Simulation summary

1. interstitial O in non-crystalline In-Ga oxide of metal ratio In:Ga = 3:1, at a site where it rests at charge 0 as a peroxide ion, with O bonded to In at 2.16 Å, In at 2.25 Å, In at 2.45 Å, and O bonded to Ga at 2.01 Å, In at 2.10 Å: r²SCAN (remark: a learned potential made the glass; not checked against measurements, and a related check on crystals missed; a single hole may be bound too weakly; one site in one model; a lower form of another sort isn't counted) effective correlation energy U -1.24 eV
2. amorphous oxide of In and Zn in the atomic ratio 5:1, In atom (bonded to 5 O; 3.36 Å from the defect) at interstitial H (charge -1; as H on metal; nearest metals In at 1.7 Å, In at 2.5 Å, In at 3.1 Å, In at 3.3 Å and In at 3.4 Å): r²SCAN (remark: not checked against measurements; a learned potential made the glass; usually not the lowest form at this charge; includes a lasting rearrangement of the glass; without the cell's charged background, about 0.2 eV higher per unit of positive charge; with the core hole its sign may differ) initial-state In 1s core-level binding energy shift relative to the In average in the defect-free film -0.10 eV, change in the atom's initial-state In 1s binding energy on introducing the defect -0.02 eV
3. cubic Ir [Fm-3m, no. 225], F_Ir–O_Ir defect pair, with both F and O off-center,, 108-site supercell, r = 2.22 Å, lattice-site spacing 2.72 Å, no neighbours of the host in common, F with 3 Ir neighbours, O with 2 Ir neighbours: RPBE on rescaled r2SCAN geometries (remark: the same calculation in r2SCAN missed its lab check on indium's pairs in Cu and Ag; may include binding to the vacancies beside the guests; the interaction reaches far, so further shells and periodic images may matter) pair binding energy (positive when binding is favorable) 0.620 eV
4. amorphous Ru46W28N26 with one W atom replaced by Zr, unweighted average over sites: PBEsol on r2SCAN geometries (remark: not checked against measurements; a learned potential made the glass; only 2 sites gave a value) substitution energy relative to bulk Zr and bulk W -1.77 eV
5. initially clean NiSi(010) (Pnma setting, b the shortest axis) after adsorption of 28.3 O/nm², surface unit cell of 1.13 nm²: r2SCAN+rVV10 (remark: a rebuilt layer, which a real surface needn't reach; from a provisional projection; r2SCAN+rVV10's magnetism here may be an artefact; the starting surface has a lower form) arithmetic mean of the O-Si ICOHP over added O atoms bonded to 2 Si -8.91 eV, avg. O-Si bond order from ICOBI, added O on 2 Si 0.76
6. bare Pt(111), C atom (bonded to O and 2 C, and to Pt of the surface; C-O 1.36 Å, C-C 1.49 to 1.53 Å, C-surface Pt 2.11 Å) of intact adsorbed hexafluoroacetylacetone (enol), coverage 0.94 per nm²: RPBE ΔSCF on r2SCAN+rVV10 geometries (remark: not checked against measurements) core-level C 1s binding-energy shift (relative to C bonded to O and 2 C in gaseous Hhfac, 1.23, 1.43 and 1.54 Å from its heavy neighbours, after adding the adsorbate-free surface's work function) -3.05 eV
7. InN (space group P6_3mc) doped with 8.9×10²⁰ cm⁻³ of Sn replacing 2.78% of the In atoms, periodic dopants in charge state q = 0, undoped lattice parameters from r2SCAN, w/o SOC: HSE06 on r2SCAN geometries (remark: this method missed its lab check) optical bandgap increase with EF raised rigidly in the undoped host bands to give the same electron count 1.732 eV, optical mass for the same number of electrons added to the frozen bands of the undoped host 0.383 m_e, bare plasma energy for the same number of electrons in the rigid bands of the undoped host 1.79 eV
8. rutile SnO2 [P42/mnm], In on Sn's site, charge +1, spin 1, about C2v symmetry, nucleus: Sn with 6 O at 2.06 to 2.07 Å, 3.73 Å from the atom with the most spin, mean of 2 alike: HSE (remark: the isotropic part lacks core polarization) smallest-magnitude ¹¹⁹Sn A-tensor principal component 5.14 MHz, intermediate-magnitude principal component of the tin-119 hyperfine interaction 5.78 MHz, largest-magnitude ¹¹⁹Sn A-tensor principal component 5.93 MHz
9. amorphous In-Ga-Zn oxide (In:Ga:Zn = 3:1:1), O atom (bonded to 2 In, 1 Ga and 1 Zn; 2.79 Å from the defect) at an O vacancy with one H 3.6 Å away (charge -1; as H on metal; the missing O was bonded to 2 In and 1 Zn; the metals nearest to the vacant site are In at 1.6 Å, In at 2.1 Å, In at 2.2 Å, Zn at 2.6 Å and Zn at 3.1 Å): r²SCAN (remark: not checked against measurements; a learned potential made the glass; it may ionize in a larger cell; metals trap two of the electrons, and in HSE06 such forms are almost never as stable as charge +1; without the cell's charged background, about 0.2 eV higher per unit of positive charge; with the core hole its sign may differ) initial-state O 1s core-level binding energy shift relative to the O average in the defect-free film -0.07 eV, change in the atom's initial-state O 1s binding energy on introducing the defect 0.05 eV
10. MoOCl4* → MoOCl3* + Cl* on Mo(110) precovered with 10.7 O/nm², 1.12 nm² surface supercell: optB88-vdW//rev-vdW-DF2 (remark: this method puts whole depositions too far uphill; the layer rearranges into a higher form than its reference, and a lower one may exist; a pose with a barely broken bond is lower; an adsorbed state may be short-lived; it may split as it lands; a ligand has nearly left the adsorbed molecule; the layer has a lower arrangement that the search missed) energy of reaction with all species adsorbed separately -1.43 eV
11. Si0.5Ge0.5(100)-(2×1) with one F per dimer atom, etch step (*Ge)(*Si)(*SiF)GeF + F(g) → (*Ge)(*Si)GeF2 + *SiF• (F• breaking the Ge-Si dimer bond, from the Ge side), at a site where one Ge atom starts bonded to F at 1.74, Si at 2.40, Si at 2.47, Ge at 2.44 Å, 1.22 nm² cell: HSE06-D3(BJ)//r2SCAN+rVV10 (remark: this method missed its lab check on barriers; a barrierless path may exist; a lower path may exist; any barrier to the etchant's arrival is left out; its electronic state is in doubt; one random arrangement of the alloy; semilocal DFT tends to lower or remove radicals' barriers; the saddle covers only a later part of the step; the saddle covers only part of the step) Ea,rev 0.60 eV
12. gas-phase reaction [InCl2(OAc)]2 → 2 InCl2(OAc): a collision-limit estimate on ωB97M(2)//PBE0-D3(BJ) (remark: not checked against measurements) log10 of the upper-bound first-order rate constant (s⁻¹) in the high-pressure limit at 200 °C 7.3, log10 of the upper-bound first-order rate constant (s⁻¹) in the high-pressure limit at 300 °C 9.3, log10 of the upper-bound first-order rate constant (s⁻¹) in the high-pressure limit at 400 °C 10.7
13. Si(100)-(2×1), with one H on each dimer atom, etch step I2(g) → I (held as an anion, near the surface but with no covalent bond to it) + I (on a further Si), with the surface's Si-Si parted, and Si-H formed (the first reaction of I2 near the Si-Si back bond of (*Si)SiI3; once the site has reacted with 2 HI), 1.18 nm² cell: r2SCAN+rVV10 (remark: its k-points omit Γ, so the gap may be too wide) energy of the highest occupied state of the initial slab, referenced to vacuum -5.51 eV, vacuum-referenced lowest unoccupied eigenvalue of the slab prior to the step -3.72 eV
14. amorphous indium gallium zinc oxide with an atomic ratio of In:Ga:Zn = 2:1:1, O atom (bonded to 2 In, 1 Ga and 1 Zn; 2.74 Å from the defect) at interstitial H (charge -1; as a hydroxyl; nearest metals Ga at 2.2 Å, Zn at 2.3 Å, In at 2.4 Å, In at 3.0 Å and In at 3.0 Å): r²SCAN (remark: such values missed their lab check; a learned potential made the glass; it may ionize in a larger cell; metals trap two of the electrons, and in HSE06 such forms are almost never as stable as charge +1) C_Q (e²qQ/h) of ¹⁷O -3.37 MHz, EFG asymmetry parameter η 0.21
15. clean Si(001)-(2×1) under +3.0% biaxial strain, reaction S (adatom) + Si (top layer) → S (top layer) + Si (adatom) (incorporation of an adatom), surface cell area 2.51 nm²: rev-vdW-DF2//r2SCAN+rVV10 (remark: not checked against measurements; a bare dimer is flat rather than buckled in some state; on this stretched face a flat dimer may be lower) incorporation energy (negative if favorable) 0.72 eV
16. gaseous Zr(vinyl)(NMe2)3, name: tris(dimethylamido)(vinyl)zirconium: ωB97M-V without VV10//ωB97X-D3(BJ) (remark: not checked against measurements) mean static electronic polarizability ⟨α⟩ 26.3 Å3